r2SCAN predicts that the Sb-F pair (Sb_Si–F_i) in diamond cubic silicon [Fd-3m] (net spin 0 μB at charge +2 and 1 μB at charge +1) (remark: one charge is never the lowest (negative U); the pair isn't bound at some charges; such barriers missed their lab check, and real ones can be far lower) has a classical capture barrier from the configuration-coordinate curves (hole capture at charge +1) of 0.10 eV.

r²SCAN+rVV10 predicts that antipolar orthorhombic Pbca ZrO2 with cation fractions of 6.25% yttrium and 6.25% niobium (clamped to the polar phase's (001) plane at +2% biaxial strain, in its own lowest orientation, one quasi-random Zr28Y2Nb2O64 cell) has an effective coordination number of Y of 6.9, a mean bond length of Y of 2.284 Å, an effective coordination number of Zr of 6.7, a mean bond length of Zr of 2.162 Å, an effective coordination number of Nb of 6.6 and a mean bond length of Nb of 2.062 Å.

LAK on r²SCAN geometries predicts that an O atom (bonded to 1 In and 2 Ga; 2.73 Å from the defect) at interstitial H (charge -1; as H on metal; nearest metals Zn at 1.8 Å, In at 2.0 Å, Zn at 2.6 Å, Ga at 2.8 Å and Ga at 2.9 Å) in amorphous In-Ga-Zn oxide (In:Ga:Zn = 1:3:2) (remark: such values missed their lab check; a learned potential made the glass; usually not the lowest form at this charge) has a quadrupole coupling C_Q of ¹⁷O of 2.71 MHz.

optB86b-vdW gives a bilayer of MoSSe (Se-Mo-S from the bottom) on MoSSe (S-Mo-Se from the bottom) sliding from AbA BcB to AbA CaC stacking (under a vertical pressure of 4 GPa, sites lettered from the bottom, anions in capitals) (remark: not checked against measurements; sensitive to the choice of valence shells) a sliding barrier of 38.78 meV per unit cell, a sliding barrier per area of 4.305 meV/Å² and a peak interlayer shear stress of 1162 MPa.

r2SCAN gives the F-vacancy pair (F_O–V_O) in cubic scandium oxide [Ia-3] (charge +1) (remark: such values missed their lab check) an initial-state O 1s binding-energy shift from the perfect crystal (one atom 4.1 Å from the defect's centre) of 0.24 eV, an initial-state O 1s binding-energy shift from the perfect crystal (one atom 4.2 Å from the defect's centre) of 0.22 eV, an initial-state O 1s binding-energy shift from the perfect crystal (one atom 4.5 Å from the defect's centre) of 0.37 eV and an initial-state O 1s binding-energy shift from the perfect crystal (one atom 5.6 Å from the defect's centre) of 0.37 eV.

r²SCAN on r²SCAN+rVV10 geometries predicts that the reaction Si-O + HCl → Si-Cl + H-O of one molecule with one Si-O bond in amorphous HfSiO4 (mean over 2 typical bonds) (remark: barely checked against measurements; a learned potential made the glass; probably about 0.2 eV too low, to judge by coupled cluster on molecules; the search is unsure in glasses with a metal; many such bonds gave no path; the molecule may have easier ways to react; at some sites the attacked bond doesn't fully break; at some sites it includes the molecule's move from another atom, where it may react more easily) has an activation barrier (from the molecule's lowest state beside the bond) of 1.31 eV.

rev-vdW-DF2//r²SCAN+rVV10 gives aniline adsorbed on fluorinated monoclinic ZrO2(001), with 7.5 bridging F per nm² (coverage 0.93 per nm², intact) (remark: not checked against measurements) an adsorption energy (negative if bound) of -1.33 eV.

r2SCAN predicts that titanium-doped 4H-SiC (P6_3mc) containing 3.0×10²¹ cm⁻³ of substitutional Ti_Si (6.25% of that sublattice) (periodic array of neutral dopants, site beside 4 C (quasi-cubic), at the undoped r2SCAN lattice, site symmetry 3m) (remark: not checked against measurements; another form is close in energy, and other methods may prefer it) has a lattice strain along c if the cell were freed of 0.461 %, a lattice strain perpendicular to c if the cell were freed of 0.606 %, a linear lattice strain per dopant density of 1.84 Å³ and a computed change in the band gap from the dopants' lattice strain alone of 0.008 eV.

RPBE//rev-vdW-DF2 predicts that the elementary step CH2C(CH)N* → CH2CCH* + N* on the Al/Cu-terminated θ-CuAl2(101) surface (remark: the surface itself rearranges) has an activation barrier from the adsorbed reactant of 0.91 eV.

PBEsol gives the band of the antisymmetric deformation of CH3 bonded to N (8 modes per cell) at the reacting site after the step O-SiMe3* + SiH(NMe2)3 → O-SiH(NMe2)2* + SiMe3(NMe2) (earlier: SiMe3(NMe2) binds at O-H and loses NMe2 as HNMe2) on (101)-oriented alpha-cristobalite SiO2 with 4.9 Q3 Si-OH surface sites per nm² (1.6 nm² cell) (remark: such values missed their lab check in r2SCAN+rVV10; the product may have lower forms) a harmonic wavenumber (intensity-weighted mean) of 1428 cm-1.

transition-state theory on rev-vdW-DF2//r²SCAN+rVV10 predicts that the etch step *OH + *OH → *O + H2O(g) (H2O forming from OH and a neighbouring OH; once the site has reacted with 2 HBr) on (110)-oriented IrO2 with a clean surface (1.20 nm² cell) (remark: not checked against measurements; the initial surface may have a lower form; the products lie above the transition state) has a log10 of the rate constant of crossing the barrier in s⁻¹ (25 °C) of -25.8, a log10 of the rate constant of crossing the barrier in s⁻¹ (250 °C) of -8.7 and a log10 of the rate constant of crossing the barrier in s⁻¹ (600 °C) of 0.5.

PBEsol on rescaled r²SCAN geometries gives cleavage through a sheet of Ni on Ir sites in the (111) plane of iridium (Ir) [Fm-3m] (3.91 Ni per nm² or 1 per 4 primitive cells of the plane, neutral cell, cut between atomic planes 2.22 Å apart) (remark: not checked against measurements; may be of another magnetic state) a change in the rigid work of separation per Ni atom (from the pure crystal's) of -0.02 eV, a peak traction (in rigid separation, estimated at r2SCAN's peak opening) of 43.1 GPa and a relative change in the peak traction (from the pure crystal's, estimated at r2SCAN's peak opening) of -3.6 %.

ωB97X-D3(BJ) gives the transition state for gas-phase ligand exchange between NbCl5 and GeH4 to give NbHCl4 and GeH3Cl (singlet path) a magnitude of the imaginary frequency of 255 cm-1, a Nb-Ge distance (additional bond between the two reactants) of 3.28 Å, a Nb-Ge Mayer bond order (additional bond between the two reactants) of 0.20 and a total Hirshfeld charge on the first reactant's atoms of -0.08 e.

r²SCAN+rVV10 predicts that a Mo-on-Ge substitution in Ge4SeS3 [P-1] (an ordered alloy, on the 2i site with 3 S neighbours at a mean 2.44 Å) (remark: the spin is unsure) has a local moment on the Mo atom (charge -1, in its PAW sphere) of 0.95 μB.

PBEsol on HSE06 geometries predicts that Li on Ga's site next to Zn on Ga's site in wurtzite GaN [P63mc] (charge -1, spin 1, about Cs symmetry) has a net spin on all the Ga atoms of 0.01 electrons, a net spin on all the Li atoms of 0.04 electrons, a net spin on all the N atoms of 1.91 electrons and a net spin on all the Zn atoms of 0.04 electrons.

rev-vdW-DF2 gives the reaction Al(dmap)Cl2* → AlCl2* + dmap* on Al/Cu-terminated η2-CuAl(001) (axes b < c < a) (dmap: 1-dimethylamino-2-propoxide) (remark: this method missed its lab check; the surface itself rearranges; DFT didn't follow the whole path) an activation barrier from the adsorbed reactant of 0.98 eV and an energy of the transition state relative to the gas-phase reactant of -1.03 eV.

r2SCAN predicts that one Mn interstitial in carbon-doped oxide (SiCOH) with one in four bridges being CH2 (charge 0, mean over cells' lowest sites) (remark: this method missed its lab check; the glass is a bond-switching model) has a distance from Mn to its nearest atom of 1.68 Å.

LDA on r²SCAN+rVV10 geometries gives a shorted capacitor of polar (Pca21) Hf0.5Zr0.5O2 (111) between Rh(111) electrodes (6 cation planes thick, ordered alloy, fcc Rh strained to fit the film, abrupt single-domain model, polarization counted from cubic fluorite, with 1/2 O removed for each outermost cation at its top interface, at the bottom electrode) (remark: the same calculation in r2SCAN+rVV10 missed its lab check; includes any change in the interface's bonding) a change in the electron barrier on polarization switching (pointing away from the electrode minus toward it) of -0.12 eV.

r²SCAN+rVV10 + harmonic transition-state theory on rescaled r²SCAN geometries and vibrations gives F_i diffusion in hafnium (Hf) [P63/mmc] (in the fastest direction, nearly isotropic, under 1 bar each of HF and H2, as if the solution stayed dilute and no compound formed) (remark: not checked against measurements; beyond the dilute limit, so only a formal value) a log10 of the permeability in atoms/(m s) (100 °C) of 14.1, a log10 of the permeability in atoms/(m s) (400 °C) of 15.8 and a log10 of the permeability in atoms/(m s) (800 °C) of 16.6.

RPBE//rev-vdW-DF2 predicts that the reaction CoCp(CO)2* → Co(cyclo[CCHCHCHCH])(CO)2* + H* on Si-terminated CoSi2(111) precovered with 5.4 CH3 per nm² (1.49 nm² cell) (remark: the surface itself rearranges) has an energy of the transition state relative to the gas-phase reactant of 1.70 eV.

transition-state theory on RPBE with r²SCAN+rVV10's prefactor predicts that Y_1 on Al(111) (remark: the same calculation in r2SCAN+rVV10 missed its lab check on barriers; only a scale, as the barrier is under 3 kT) has a rate per path of hopping in the easiest direction (250 °C) of 1e+11 s⁻¹ and a rate per path of hopping in the easiest direction (400 °C) of 1.9e+11 s⁻¹.

HISS predicts that Cl on O's site in amorphous In-Ga oxide (In:Ga = 1:2) (at an O site originally bonded to Ga at 1.94 Å, Ga at 1.97 Å, In at 2.19 Å) (remark: a learned potential made the glass; not checked against measurements; one site in one model) has a reaction energy of filling the O vacancy (negative if favourable) (from ½Cl2, charge +2 when empty and +1 when filled, Fermi level at the conduction band minimum) of -1.73 eV.

HSE06 gives a Pt interstitial in zinc-blende gallium arsenide [F-43m] (charge +1, spin 1/2, about C1 symmetry, nucleus: Pt with 3 As at 2.36 to 2.62 Å and 3 Ga at 2.43 to 2.73 Å, part of the defect, 2.36 Å from the atom with the most spin) (remark: transition-metal guests' couplings missed their lab check; much of the isotropic part may be the PAW potential's error; the orbital term is left out, and may be large) a principal ¹⁹⁵Pt hyperfine value (smallest in size) of -403 MHz, a principal ¹⁹⁵Pt hyperfine value (middle in size) of -431 MHz, a principal ¹⁹⁵Pt hyperfine value (largest in size) of -634 MHz and a core-polarization part of the isotropic ¹⁹⁵Pt hyperfine coupling of -363 MHz.

CCSD(T)//ωB97X-D3(BJ) predicts that the gas-phase ion-pair formation e⁻ + GaMe3(NHMe2) → GaMe3⁻ + HNMe2⁺ + e⁻ (remark: not checked against measurements) has a thermochemical threshold energy at 0 K of 9.35 eV.

HSE06 predicts that a near-interfacial C_i defect in the Al2O3-on-4H-SiC(0001) structure (5.4 Å into the 4H-SiC from interface 2, the C face, (000-1), of 4H-SiC against Al2O3, bonded to 1 C + 2 Si at charge +2, bonded to 4 Si at charge -2) (remark: one site in one model; this method missed its lab check) has a vertical level above valence band of 4H-SiC (charge +1 to 0) of 2.11 eV, a relaxation energy after the vertical transition (charge +1 to 0) of 0.53 eV, a vertical level above valence band of 4H-SiC (charge 0 to +1) of 1.09 eV, a relaxation energy after the vertical transition (charge 0 to +1) of 0.49 eV and a mass-weighted displacement ΔQ between the charge states (+1/0) of 1.1 amu^½ Å.

PBEsol on r²SCAN geometries predicts that a Fe-on-Ti substitution in titanium aluminum nitride Ti2AlN [P63/mmc] has a magnetic moment of Fe of 1.93 μB.

TASK predicts that interstitial O near the interface of amorphous ZrO2 on amorphous Al2O3 (2.6 Å into the amorphous Al2O3 from interface 2, bonded to 2 Al + 1 O at charge +2, bonded to 3 Al at charge -2) (remark: one site in one model; a metastable level in HSE06; the defect moves or rebonds away from this site; not converged with the cell's size; its depth differs with its charge; the same calculation in HSE06 missed its lab check) has a transition level above valence band of amorphous ZrO2 (-1/-2) of 1.15 eV.

rev-vdW-DF2 predicts that CHOH* on Cl-precovered Ru(0001), 5.9 Cl nm⁻² (1.02 nm² cell) (remark: an adsorbed state may be short-lived) has a net Bader charge on the adsorbate of -0.30 e, a work function change on adsorption of -0.27 eV and a highest harmonic wavenumber of the adsorbate of 3485 cm-1.

transition-state theory on r²SCAN+rVV10 gives a single Os adatom on monolayer MoTe2 (remark: this method missed its lab check on barriers; the adatom is metastable, as it's lower once it enters or rearranges the surface) a rate per path of hopping in the easiest direction (25 °C) of 2.9e-12 s⁻¹, a rate per path of hopping in the easiest direction (100 °C) of 2.3e-07 s⁻¹, a rate per path of hopping in the easiest direction (250 °C) of 0.089 s⁻¹ and a rate per path of hopping in the easiest direction (400 °C) of 110 s⁻¹.

r²SCAN on r²SCAN+rVV10 geometries gives a C atom (in C4H10AlO; bonded to H, O and 2 C) of the adsorbed product of the step O-H* + AlMe2(OiPr) → O-AlMe(OiPr)* + CH4 on hydroxylated w-ZnO(10-10), 3.0 OH_t + 3.0 OH_b + 3.0 H2O per nm² (coverage 0.75 per nm²) (remark: the product may have lower forms) a Bader charge of C (ground state) of 0.58 e, a Bader charge of C (with the core hole, counting its charge) of -0.54 e and an adsorbate's gain of Bader electrons with the core hole (which overstates the charge transfer) of 0.11.

ωB97X-D3(BJ) gives the transition state for protolytic elimination of HF from RhF6 + CH3CH(CH3)OH to form Rh(CH3CH(CH3)O)F5 in the gas phase (doublet path) (remark: spin-contaminated) a H-F distance (forming bond) of 0.94 Å and a H-F Mayer bond order (forming bond) of 0.91.

r2SCAN predicts that an In atom (bonded to 4 O at 2.07 to 2.11 Å) in a-InGaZnO (In:Ga:Zn = 3:2:1) (defect-free, quenched sample 5) (remark: such values missed their lab check, which had only other elements; a learned potential made the glass) has a quadrupole coupling C_Q of ¹¹⁵In of -274 MHz and a field-gradient asymmetry η of 0.47.